crystal, space group, system, functional, remark, result, measured
hexagonal InAlO3, "P6_3/mmc, hexagonal", -1% biaxial strain in the (10-10) plane, PET-OMAD-S (machine-learned potential), -, E_strained − E_unstrained 2.069 meV per atom; avg. in-plane stress (+ = tension) -3.059 GPa, -
hexagonal HfSiC2, "P6_3mc, hexagonal", -, DFT-PBE, -, calculated VBM–CBM gap 1.1 eV, -
trigonal Ir3CoAl6, "P3m1, trigonal", -, DFT-r2SCAN, doubtful: it includes the strain energy of another functional's geometry, enthalpy of formation -0.7 eV/atom, -
rock-salt SnTe, Fm-3m, -2% biaxial strain in the (110) plane, PBE+SOC, without LO-TO splitting, highest-frequency Γ mode without LO–TO splitting 41 cm^-1, "unstrained SnTe (rock salt, Fm-3m): zone-centre TO phonon = 3.2 meV (4 K)"